Simulation summary

formula  case  theory  remark  result
H2 adsorbed on dried amorphous SiO2, with strained, exposed Si and 1.4 free OH per nm²  coverage 0.69 per nm², intact  r2SCAN+rVV10  one small patch, and a learned potential made the glass; the surface is metastable, as it has a lower form  surface deformation energy 0.00 eV; adsorbate preparation energy 0.00 eV; interaction energy between the distorted adsorbate and distorted surface -0.10 eV; E_ads,nl (nonlocal dispersion part of the adsorption energy) -0.06 eV; ΔZPE of adsorption 0.08 eV; highest harmonic wavenumber of the adsorbate 4356 cm-1
SiMe4 adsorbed on bare Ge(100), with buckled dimers (p(2×2))  coverage 0.78 per nm², intact  r2SCAN+rVV10  -  surface deformation energy 0.01 eV; adsorbate preparation energy 0.02 eV; interaction energy between the distorted adsorbate and distorted surface -0.50 eV; E_ads,nl (nonlocal dispersion part of the adsorption energy) -0.29 eV
TiI4 adsorbed on amorphous HfO2 with 6.7 OH per nm²  coverage 0.84 per nm², intact  r2SCAN+rVV10  one small patch, and a learned potential made the glass  surface deformation energy 1.55 eV; adsorbate preparation energy 1.71 eV; interaction energy between the distorted adsorbate and distorted surface -5.44 eV; E_ads,nl (nonlocal dispersion part of the adsorption energy) -0.70 eV; ΔZPE of adsorption 0.01 eV; highest harmonic wavenumber of the adsorbate 322 cm-1
InMe3 adsorbed on GaN(0001), with OH on three in four of the top Ga atoms and H2O on the rest  coverage 0.95 per nm², intact  r2SCAN+rVV10  the slab has an unscreened polarization field; the surface is metastable, as it has a lower form; a bond of the surface opens  surface deformation energy 0.16 eV; adsorbate preparation energy 0.14 eV; interaction energy between the distorted adsorbate and distorted surface -1.25 eV; E_ads,nl (nonlocal dispersion part of the adsorption energy) -0.37 eV
HBr adsorbed on the clean TiN(100) surface  coverage 0.86 per nm², intact  r2SCAN+rVV10  the program warned about an electronic state; at best metastable, as a reacted form is lower in r2SCAN+rVV10  surface deformation energy 0.00 eV; adsorbate preparation energy 0.00 eV; interaction energy between the distorted adsorbate and distorted surface -0.30 eV; E_ads,nl (nonlocal dispersion part of the adsorption energy) -0.15 eV; ΔZPE of adsorption 0.03 eV; highest harmonic wavenumber of the adsorbate 2506 cm-1
H2O adsorbed on Si(100)-(2×1), with one F on each dimer atom  coverage 0.85 per nm², intact  r2SCAN+rVV10  -  surface deformation energy 0.02 eV; adsorbate preparation energy 0.01 eV; interaction energy between the distorted adsorbate and distorted surface -0.63 eV; E_ads,nl (nonlocal dispersion part of the adsorption energy) -0.13 eV; ΔZPE of adsorption 0.07 eV; highest harmonic wavenumber of the adsorbate 3831 cm-1
SiCl4 adsorbed on hydroxylated bixbyite In2O3(111), with 3.4 bridging OH per nm²  coverage 0.56 per nm², intact  r2SCAN+rVV10  partly dissociated, with a bond stretched by over 18%; at best metastable, as a reacted form is lower in r2SCAN+rVV10; a bond of the surface opens  surface deformation energy 2.00 eV; adsorbate preparation energy 3.79 eV; interaction energy between the distorted adsorbate and distorted surface -7.30 eV; E_ads,nl (nonlocal dispersion part of the adsorption energy) -0.44 eV; ΔZPE of adsorption 0.02 eV; highest harmonic wavenumber of the adsorbate 917 cm-1
ClF3 adsorbed on the clean MgO(100) surface  coverage 0.71 per nm², intact  r2SCAN+rVV10  at best metastable, as a reacted form is lower in r2SCAN+rVV10  surface deformation energy 0.56 eV; adsorbate preparation energy 0.60 eV; interaction energy between the distorted adsorbate and distorted surface -3.09 eV; E_ads,nl (nonlocal dispersion part of the adsorption energy) -0.22 eV; ΔZPE of adsorption 0.02 eV; highest harmonic wavenumber of the adsorbate 585 cm-1
Hf(NEtMe)4 adsorbed on bare Cu2O(111)  coverage 0.81 per nm², intact  r2SCAN+rVV10  -  surface deformation energy 1.28 eV; adsorbate preparation energy 2.22 eV; interaction energy between the distorted adsorbate and distorted surface -7.25 eV; E_ads,nl (nonlocal dispersion part of the adsorption energy) -1.32 eV
diethylzinc (DEZ) adsorbed on a bare W(110) slab  coverage 0.88 per nm², intact  r2SCAN+rVV10  at best metastable, as a reacted form is lower in r2SCAN+rVV10  surface deformation energy 0.21 eV; adsorbate preparation energy 1.79 eV; interaction energy between the distorted adsorbate and distorted surface -4.23 eV; E_ads,nl (nonlocal dispersion part of the adsorption energy) -0.61 eV
adsorbed methanol on the bare (111) surface of rhodium  coverage 1.01 per nm², intact  r2SCAN+rVV10  -  surface deformation energy 0.03 eV; adsorbate preparation energy 0.02 eV; interaction energy between the distorted adsorbate and distorted surface -0.87 eV; E_ads,nl (nonlocal dispersion part of the adsorption energy) -0.25 eV; ΔZPE of adsorption 0.04 eV; highest harmonic wavenumber of the adsorbate 3676 cm-1
PhEt adsorbed on bare Cu(111)  coverage 0.67 per nm², intact  r2SCAN+rVV10  -  surface deformation energy 0.03 eV; adsorbate preparation energy 0.06 eV; interaction energy between the distorted adsorbate and distorted surface -1.14 eV; E_ads,nl (nonlocal dispersion part of the adsorption energy) -0.65 eV
CHF3 adsorbate on β-phase Si3N4(0001) with 6.0 F and 6.0 NH per nm²  coverage 0.67 per nm², intact  r2SCAN+rVV10  -  surface deformation energy 0.01 eV; adsorbate preparation energy 0.00 eV; interaction energy between the distorted adsorbate and distorted surface -0.36 eV; E_ads,nl (nonlocal dispersion part of the adsorption energy) -0.19 eV; ΔZPE of adsorption 0.03 eV; highest harmonic wavenumber of the adsorbate 3143 cm-1
GaMe3 adsorbed on hydroxylated hexagonal La2O3(0001), with 10.0 OH per nm²  coverage 0.83 per nm², intact  r2SCAN+rVV10  one of several forms of this termination; the surface is metastable, as it has a lower form; a bond of the surface opens  surface deformation energy 0.26 eV; adsorbate preparation energy 0.42 eV; interaction energy between the distorted adsorbate and distorted surface -2.34 eV; E_ads,nl (nonlocal dispersion part of the adsorption energy) -0.35 eV
SiMe3(OH) adsorbed on bare CoSi2(111), ending in a Si-Co-Si trilayer  coverage 0.91 per nm², intact  r2SCAN+rVV10  -  surface deformation energy 0.06 eV; adsorbate preparation energy 0.19 eV; interaction energy between the distorted adsorbate and distorted surface -1.20 eV; E_ads,nl (nonlocal dispersion part of the adsorption energy) -0.38 eV
F* on clean rutile GeO2(110)  coverage 0.93 per nm²  r2SCAN+rVV10  a self-trapped state could be lower; the gap nearly closes, so it's sensitive to the cell and method  surface deformation energy 1.22 eV; interaction energy between the distorted adsorbate and distorted surface -3.63 eV; E_ads,nl (nonlocal dispersion part of the adsorption energy) -0.10 eV; ΔZPE of adsorption 0.07 eV; highest harmonic wavenumber of the adsorbate 691 cm-1